Calculated properties

compound  space group  case  functional  difference in total cell magnetic moment (with minus without one interstitial N atom) [Bohr magnetons]
Zr8C4O3  C2/m  interstitial N  DFT (PBEsol)  0.00